Computed values

Calculations on a (101)-oriented surface of PdAuIn4 (P4/mmm, #123) (thickness t = 14.9 Å) with HISS (remark: doubtful: it includes the strain energy of another functional's geometry) yield a surface energy of 0.83 J/m². Calculations on a neutral C vacancy (next to 3 Hf and 3 Zr) in Hf3ZrC2Sn2 (P3m1, #156) (32-atom simulation cell, with respect to the elemental phases) with GGA-PBEsol yield a formation energy of 3.17 eV. With PET-MAD-S 1.6+D3(BJ) (machine-learned potential), we obtain for Y2ScAlN4 (C2/m) a formation energy of -1.82 eV per atom. With r²SCAN+SOC, we obtain for Ca2PtAu (Amm2) a density of states within about 0.2 eV of the Fermi level of 0.352 states/eV per atom and a mean Fermi velocity of 6.637 10⁵ m/s. With HISS+SOC, we obtain for a free-standing 2D crystal of AsSe2 (C2/m, #12) (N = 3 layers) a calculated band gap of 1.39 eV. With r²SCAN+SOC, we obtain for a (0001)-oriented surface of Au2Ga2Sb (P6_3/mmc, #194) (thickness t = 19.2 Å) (remark: doubtful) a density of states within about 0.2 eV of the Fermi level of 0.265 states/eV per atom. Calculations on B substituting for Ge (site 2 of 4) in SnGe5 (C222_1, #20) (site fraction 1/20) with HSE (remark: doubtful: it includes the strain energy of another functional's geometry) yield a substitution energy of 1.23 eV. With GGA-PBEsol, we obtain for AlGaP2Te4Se4 (P1, #1) a hole mass (harmonic mean over directions) of 0.308 m_e, a shear modulus (Hill average) of 12.40 GPa, a Young's modulus (Hill average) of 31.12 GPa, a highest zone-centre vibration of the computed cell of 402.1 cm⁻¹, an energy of mixing from AlPTe2Se2 and GaPTe2Se2 in the P1 structure of 0.018 meV/atom and a Poisson's ratio (Hill average) of 0.255. With PET-OMat-S (machine-learned potential), we obtain for a (111)-oriented surface of Y6In2N (Fm-3m, #225) (thickness t = 11.1 Å) a surface energy of 0.88 J/m². With r²SCAN, we obtain for C15 ScAl2 (Fd-3m, #227) a density of states within about 0.4 eV of the Fermi level of 0.500 states/eV per atom. With SevenNet-l3i5 (machine-learned potential), we obtain for the (11-20) surface of Ga4AlAs4Sb (R3m) (6.1 Å film) a surface energy of 0.55 J/m². With GGA-PBEsol, we obtain for Li substituting for W in Ba2WO5 (Pnma, #62) (site fraction 1/4) a net spin moment of the cell of 1 μB and a largest spin moment on one atom of 0.269 μB. Calculations on SrMg6Al2 (P4/mmm, #123) with optB88-vdW yield a density of states within about 0.4 eV of the Fermi level of 0.419 states/eV per atom. With HISS, we obtain for a (100) film of Co3PtPd2 (about 11 Å thick (on the ordered crystal's own axes), with Cu for the outermost Pd) a calculated band gap of 0.00 eV. Calculations on IrRh5Pt2Al8 (Fmmm, #69) with DFT-LDA yield a density of states within about 0.4 eV of the Fermi level of 0.309 states/eV per atom. Calculations on O substituting for B (site 1 of 5) in MgB7 (C2/m, #12) (site fraction 1/56) with r²SCAN+D3(BJ)-ATM yield a net spin moment of the cell of 1 μB and a largest spin moment on one atom of 0.105 μB. Calculations on MoWRu6Ge8 (R3, #146) with HSE yield a density of states within about 0.4 eV of the Fermi level of 0.365 states/eV per atom. With optPBE-vdW, we obtain for a (110)-oriented surface of NbPd3Zn2 (P4/mmm, #123) (thickness t = 4.0 Å) (remark: doubtful: it includes the strain energy of another functional's geometry) a surface energy of 1.65 J/m². Calculations on Ge substituting for B (next to 3 P and 1 Sb) in B3P2Sb (Imm2, #44) (site fraction 1/27) with OFR2 (remark: doubtful: it includes the strain energy of another functional's geometry) yield a substitution energy of 2.16 eV. With r²SCAN+rVV10, we obtain for a (11-20)-oriented surface of Y2CS (P6_3/mmc, #194) (thickness t = 5.5 Å) (remark: doubtful: it includes the strain energy of another functional's geometry) a surface energy of 1.92 J/m². Calculations on a neutral In antisite on the As site (site 1 of 4) in In3Ga3P2As4 (P1, #1) (24-atom simulation cell, with respect to the elemental phases) with HSE (remark: doubtful: it includes the strain energy of another functional's geometry) yield a formation energy of 2.46 eV. Calculations on ScPd6Sn2 (P-62m, #189) with GGA-PBEsol yield a lowest optical phonon at the zone centre (negative if imaginary) of 51.28 cm⁻¹. With DFT-LDA, we obtain for the (100) surface of Ru3RhAl4 (I4/mmm) (10.5 Å film) a calculated band gap of 0.00 eV. Calculations on In substituting for Ga in Ca2GaAl (Cmcm) (1 in 8) with MACE-MPA-0 (machine-learned potential) yield a substitution energy of 0.27 eV. Calculations on a (110)-oriented surface of CoNi4 (I4/m, #87) (thickness t = 11.6 Å) with DFT-LDA (remark: doubtful: it includes the strain energy of another functional's geometry) yield a surface energy of 3.08 J/m². Calculations on AlB7Sb8 (Imm2) with LAK (remark: doubtful: it includes the strain energy of another functional's geometry) yield an energy of mixing from AlSb and BSb in the P42/mnm structure of 106.9 meV/atom. Calculations on Cu4Ge2SeSTe4 (Cm, #8) with r²SCAN+SOC yield a density of states within about 0.4 eV of the Fermi level of 0.269 states/eV per atom. With DFT-LDA, we obtain for the (11-20) surface of NaRhS2 (P-3m1) (3.6 Å film) (remark: doubtful) a work function of 5.13 eV. Calculations on As substituting for P (3-fold site) in Ba3Cu4P4 (P-3m1) (1 in 12) with MACE-MPA-0 (machine-learned potential) yield a substitution energy of -0.01 eV. Calculations on MgLa2Zn4Si3 (C222, #21) with r²SCAN+SOC yield a density of states within about 0.4 eV of the Fermi level of 0.302 states/eV per atom. Calculations on Cs2AlF5 (P4/mmm, #123) with r²SCAN yield a hole mass (harmonic mean over directions) of 4.171 m_e, a shear modulus (Hill average) of 17.08 GPa, a Young's modulus (Hill average) of 42.95 GPa, an elastic constant C11 of 51.96 GPa, an elastic constant C12 of 5.74 GPa and an elastic constant C13 of 20.14 GPa. Calculations on a neutral Sc vacancy (4-fold site) in Sc5CuS8 (F-43m) (28-atom cell, from the pure elements) with DFT-LDA (remark: doubtful: it includes the strain energy of another functional's geometry) yield a formation energy of 7.19 eV.